Calculated properties

Compound; System; Theory; Remark; Result
T-phase (P42/nmc) HfO₂ (101) film with 8 layers of metal ions and vacuum on both sides; reference cell for hkl: 3.6 × 3.6 × 5.2 Å, adsorbate loading per face: 4 H₂O per 45 Å²; r2SCAN+rVV10; "not checked against measurements; it may have no barrier to the lower form; sensitive to the arrangement of H; only metastable; the k-mesh can miss a band edge"; "IP (average of both sides) 5.74 eV; mean electron affinity of the two faces 1.03 eV; calculated band gap Eg (counting any surface states) 4.70 eV"
6-cation-layer (01-11) free-standing slab of La₂O₃ in the hexagonal P-3m1 phase; 1 × (3 oxygen replaced by 2 nitrogen) on each side per 55 Å² cell, 2×1 in-plane supercell, Miller indices from a 3.9×3.9×6.1 Å cell; one-shot HSE06 on r2SCAN+rVV10 orbitals and geometries; "this method missed its lab check; the k-mesh can miss a band edge"; ionisation energy from the bulk band edge (mean of both faces) 5.19 eV
slab model of the monoclinic Hf₀.₅Zr₀.₅O₂ (010) surface (P21/c, free-standing, 6 cation layers); 1 × (2 N replacing 3 O) per 27 Å² on each of the two faces, Hf planes alternating with Zr planes; HSE06 on r2SCAN+rVV10 geometries; "this method missed its lab check; the k-mesh can miss a band edge"; IP (bulk VBM, higher-vacuum-level side) 6.82 eV
self-supporting (101)-cut sheet of tetragonal anatase (I41/amd) TiO₂ made up of 6 layers of cations; 2×1 cell, bare, 2 Sc on Ti sites and 1 O vacancy per 39 Å² cell, dopants in the outermost cation layer; one-shot HSE06 on r2SCAN+rVV10 orbitals and geometries; "not checked against measurements; the k-mesh can miss a band edge"; "IE (dopant-side face) 7.72 eV; ionisation energy of the far face 8.37 eV"
β-Ga₂O₃(-201) slab in vacuum (4 cation layers, bulk space group C2/m); clean slab, indexed to a 12.2 × 3.0 × 5.8 Å bulk cell; r2SCAN+rVV10; "the same calculation in HSE06 missed its lab check; the k-mesh can miss a band edge"; ionisation energy from the bulk band edge (mean of both faces) 8.07 eV
unsupported 6-cation-layer (010) slab cleaved from ferroelectric o-ZrO₂ (Pca21); polar c axis, 2×1 lateral cell of 54 Å², no passivation, 1 substitutional Si on Zr in the first cation layer; one-shot HSE06 on r2SCAN+rVV10 orbitals and geometries; "not checked against measurements; the k-mesh can miss a band edge"; "IE (dopant-side face) 8.64 eV; ionisation energy of the far face 8.76 eV; surface electron affinity on the side of the slab closer to the dopants 3.36 eV; depth of the conduction band minimum below the vacuum level of the far face 3.48 eV; calculated band gap Eg (counting any surface states) 5.27 eV"
freestanding (110)-oriented rutile SnO₂ (P42/mnm) film 4 cation layers thick; 2×1 cell, 1 × (O → 2 F) on each face, 43 Å² cell; r2SCAN+rVV10; "the same calculation in HSE06 missed its lab check; the k-mesh can miss a band edge"; ionisation energy from the bulk band edge (mean of both faces) 9.12 eV
unsupported 6-cation-layer (100) slab cleaved from ferroelectric o-Hf₀.₅Zr₀.₅O₂ (Pca21); polarization along c, layer-ordered Hf/Zr, 1×2 surface cell, clean faces, 2 Nd on Hf sites and 1 O vacancy per 51 Å², dopants in the surface cation layer on the side whose vacuum level was lower in the undoped film; one-shot HSE06 on r2SCAN+rVV10 orbitals and geometries; "not checked against measurements; the doped film is only metastable; the k-mesh can miss a band edge; 4f levels left out"; "ionization potential, face with the higher vacuum level before doping 8.36 eV; ionisation energy at the face with the lower vacuum level before doping 6.48 eV; electron affinity at the face with the higher vacuum level before doping 3.82 eV; EA of the face with the lower vacuum level before doping 1.94 eV; calculated band gap Eg (counting any surface states) 4.54 eV"
unsupported 6-cation-layer (100) slab cleaved from ferroelectric o-Hf₀.₅Zr₀.₅O₂ (Pca21); polarization along c, layer-ordered Hf/Zr, 1×2 surface cell, clean faces, 1 Zn on Hf sites and 1 O vacancy per 51 Å², dopants in the surface cation layer on the side whose vacuum level was lower in the undoped film; one-shot HSE06 on r2SCAN+rVV10 orbitals and geometries; "not checked against measurements; the k-mesh can miss a band edge"; "ionization potential, face with the higher vacuum level before doping 8.36 eV; ionisation energy at the face with the lower vacuum level before doping 8.17 eV; electron affinity at the face with the higher vacuum level before doping 3.03 eV; EA of the face with the lower vacuum level before doping 2.84 eV; calculated band gap Eg (counting any surface states) 5.33 eV"
freestanding (001)-oriented rutile TiO₂ (P42/mnm) film 10 cation layers thick; 2×2 supercell (84 Å²), on top and bottom faces alike 2 sets each of 3 O replaced by 2 N; r2SCAN+rVV10; "the same calculation in HSE06 missed its lab check; the k-mesh can miss a band edge"; "IP (bulk VBM, higher-vacuum-level side) 6.32 eV; depth of the bulk valence band maximum below the lower of the two surface vacuum levels 5.90 eV"
a free-standing (101) film of 6 cation layers cut from anatase (I41/amd) TiO2; 2×1 cell, bare, doped with 1 Si for Ti per 39 Å² cell, dopants in the outermost cation layer; one-shot HSE06 on r2SCAN+rVV10 orbitals and geometries; "not checked against measurements; the k-mesh can miss a band edge"; "IE (dopant-side face) 8.59 eV; ionisation energy of the far face 8.40 eV"
6-cation-layer (0001) free-standing slab of La₂O₃ in the hexagonal P-3m1 phase; indexed on a 3.9 × 3.9 × 6.1 Å cell, 2×2 cell, bare, doped with 1 Hf for La and 1 N for O per 53 Å² cell, dopants in the middle layers; r2SCAN+rVV10; "not checked against measurements; the k-mesh can miss a band edge"; "ionisation energy on the higher-vacuum-level side 5.55 eV; ionisation energy on the lower-vacuum-level side 5.25 eV; electron affinity Eea of the termination with the higher vacuum energy 1.61 eV; electron affinity χ at the face with the lower vacuum level 1.30 eV; calculated band gap Eg (counting any surface states) 3.94 eV"
unsupported 6-cation-layer (010) slab cleaved from ferroelectric o-ZrO₂ (Pca21); Al-doped in the second cation plane, 2 Zr replaced and 1 O removed per 2×1 cell of 54 Å², no adsorbates, polar axis c; r2SCAN+rVV10; "not checked against measurements; the k-mesh can miss a band edge"; "IE (dopant-side face) 7.56 eV; ionisation energy of the far face 8.00 eV; surface electron affinity on the side of the slab closer to the dopants 3.57 eV; depth of the conduction band minimum below the vacuum level of the far face 4.01 eV; calculated band gap Eg (counting any surface states) 3.99 eV"
unsupported 6-cation-layer (001) slab cleaved from ferroelectric o-ZrO₂ (Pca21); polar direction c, 1×2 lateral cell, positive face capped with 2 OH⁻ and negative face with 2 H⁺, 2 Nd atoms on the Zr sublattice and 1 vacant O site per 53 Å² cell, dopants confined to the outermost cation layer of the positive-polarity face; r2SCAN+rVV10; "not checked against measurements; includes a lasting rearrangement of the host; sensitive to the arrangement of H; the k-mesh can miss a band edge; 4f levels left out"; "ionization energy I at the face with positive polarization charge 6.14 eV; E_vac − E_VBM at the negative polar surface 5.51 eV; electron affinity of the positive polar surface 2.33 eV; χ (P⁻ surface) 1.70 eV; calculated band gap Eg (counting any surface states) 3.81 eV"
slab model of the monoclinic ZrO₂ (001) surface (P21/c, free-standing, 6 cation layers); bare 2×1 supercell of 54 Å² with 1 Y substituting for Zr and 1 interstitial H, dopants in the surface cation layer; r2SCAN+rVV10; "not checked against measurements; the k-mesh can miss a band edge"; "IE (dopant-side face) 6.88 eV; ionisation energy of the far face 8.11 eV; surface electron affinity on the side of the slab closer to the dopants 2.63 eV; depth of the conduction band minimum below the vacuum level of the far face 3.86 eV; calculated band gap Eg (counting any surface states) 4.25 eV"
freestanding (0001)-oriented α-Al₂O₃ (corundum structure, R-3c) film 7 cation layers thick; indices on the 4.8×4.8×13.0 Å cell, (2×2) cell, no passivation, 2 Mg_Al and 1 V_O per 78 Å² supercell, dopants in the top cation layer; r2SCAN+rVV10; "not checked against measurements; the k-mesh can miss a band edge"; "IE (dopant-side face) 4.65 eV; ionisation energy of the far face 5.84 eV; surface electron affinity on the side of the slab closer to the dopants 1.26 eV; depth of the conduction band minimum below the vacuum level of the far face 2.46 eV; calculated band gap Eg (counting any surface states) 3.39 eV"
slab model of the monoclinic HfO₂ (001) surface (P21/c, free-standing, 6 cation layers); 2×1 cell, bare, 1 Ca on Hf sites and 1 O vacancy per 53 Å² cell, dopants in the outermost cation layer; r2SCAN+rVV10; "not checked against measurements; the k-mesh can miss a band edge"; "IE (dopant-side face) 6.48 eV; ionisation energy of the far face 7.40 eV; surface electron affinity on the side of the slab closer to the dopants 2.46 eV; depth of the conduction band minimum below the vacuum level of the far face 3.37 eV; calculated band gap Eg (counting any surface states) 4.03 eV"
unsupported 6-cation-layer (011) slab cleaved from ferroelectric o-ZrO₂ (Pca21); polar axis ∥ c, adsorbate-free; HSE06 on r2SCAN+rVV10 geometries; "not checked against measurements; it may have no barrier to the lower form; only metastable; the k-mesh can miss a band edge"; "ionization energy I at the face with positive polarization charge 5.80 eV; E_vac − E_VBM at the negative polar surface 6.97 eV; electron affinity of the positive polar surface 1.40 eV; χ (P⁻ surface) 2.57 eV; calculated band gap Eg (counting any surface states) 4.40 eV"
a free-standing (111) film of 6 cation layers cut from polar orthorhombic (Pca21) HfO2; polar axis c, with 1 × (OH⁻ added on the positive face and H⁺ added on the negative face), doped with 1 Ti for Hf per 45 Å² cell, dopants in the middle layers; one-shot HSE06 on r2SCAN+rVV10 orbitals and geometries; "not checked against measurements; sensitive to the arrangement of H; the k-mesh can miss a band edge"; "ionization energy I at the face with positive polarization charge 7.29 eV; E_vac − E_VBM at the negative polar surface 6.79 eV; electron affinity of the positive polar surface 2.64 eV; χ (P⁻ surface) 2.14 eV; calculated band gap Eg (counting any surface states) 4.65 eV"
a free-standing (-201) film of 6 cation layers cut from θ (C2/m) Al2O3; indexed on a 11.8 × 2.9 × 5.6 Å cell, 2×1 cell, with 2 H2O taken up on each face per 41 Å² cell; r2SCAN+rVV10; "the same calculation in HSE06 missed its lab check; sensitive to the arrangement of H; the k-mesh can miss a band edge"; ionisation energy from the bulk band edge (mean of both faces) 8.04 eV
a free-standing (0001) film of 7 cation layers cut from wurtzite (P63mc) AlN; 2×2 cell, with 3 × (OH⁻ added on the positive face and H⁺ added on the negative face), doped with 1 In for Al per 33 Å² cell, dopants in the outermost cation layer at the polarization's positive face; one-shot HSE06 on r2SCAN+rVV10 orbitals and geometries; "not checked against measurements; sensitive to the arrangement of H; the k-mesh can miss a band edge"; "ionization energy I at the face with positive polarization charge 5.30 eV; E_vac − E_VBM at the negative polar surface 3.36 eV; electron affinity of the positive polar surface 2.75 eV; χ (P⁻ surface) 0.82 eV; calculated band gap Eg (counting any surface states) 2.54 eV"
a free-standing (100) film of 6 cation layers cut from polar orthorhombic (Pca21) HfO2; polar axis c, 1×2 cell, bare, doped with 2 In for Hf and 1 O vacancy per 51 Å² cell, dopants in the middle layers; r2SCAN+rVV10; "not checked against measurements; the doped film is only metastable; the k-mesh can miss a band edge"; "ionisation energy on the higher-vacuum-level side 7.67 eV; ionisation energy on the lower-vacuum-level side 7.29 eV; electron affinity Eea of the termination with the higher vacuum energy 4.22 eV; electron affinity χ at the face with the lower vacuum level 3.84 eV; calculated band gap Eg (counting any surface states) 3.45 eV"
freestanding (110)-oriented rutile GeO₂ (P42/mnm) film 4 cation layers thick; 2 by 1 cell, each surface having taken up 4 HF for every 36 Å²; one-shot HSE06 on r2SCAN+rVV10 orbitals and geometries; "this method missed its lab check; some molecules are loosely bound and turn easily; sensitive to the arrangement of H; the k-mesh can miss a band edge"; ionisation energy from the bulk band edge (mean of both faces) 9.39 eV
a free-standing (001) film of 6 cation layers cut from antipolar orthorhombic (Pbca) Hf0.5Zr0.5O2; indexed on a 10.0 × 5.2 × 5.1 Å cell, Hf and Zr in alternate planes, bare, doped with 2 La for Hf and 1 O vacancy per 53 Å² cell, dopants in the second cation layer; one-shot HSE06 on r2SCAN+rVV10 orbitals and geometries; "not checked against measurements; the k-mesh can miss a band edge"; "IE (dopant-side face) 8.65 eV; ionisation energy of the far face 7.36 eV; surface electron affinity on the side of the slab closer to the dopants 4.00 eV; depth of the conduction band minimum below the vacuum level of the far face 2.72 eV; calculated band gap Eg (counting any surface states) 4.64 eV"